Sc2InYN4 in R-3m, #166
functional: PET-OMAD-S (machine-learned potential)
remark: without LO-TO splitting
highest zone-center phonon frequency: 627 cm-1

BaRh2As in R-3m, #166
functional: MACE-MPA-0 (machine-learned potential)
remark: without LO-TO splitting
highest zone-center phonon frequency: 217 cm-1

Ga3PAsSb in C222, #21
functional: PET-OMat-S (machine-learned potential)
remark: without LO-TO splitting
highest zone-center phonon frequency: 319 cm-1

Sc3WO in Pm-3m, #221
functional: LDA
remark: without LO-TO splitting
highest zone-center phonon frequency: 491 cm-1

InGa2SbN4 in R3m, #160
functional: PBEsol
remark: without LO-TO splitting
highest zone-center phonon frequency: 641 cm-1

GeSn2 in P3m1, #156, +4.5% axial strain along [0001] at fixed cross-section
functional: PBEsol
remark: without LO-TO splitting
highest zone-center phonon frequency: 204 cm-1

Hf2NiAl3 in R-3m, #166
functional: r2SCAN
remark: without LO-TO splitting
highest zone-center phonon frequency: 494 cm-1

CsNaTe in P-6m2, #187
functional: vdW-DF-cx
remark: without LO-TO splitting
highest zone-center phonon frequency: 188 cm-1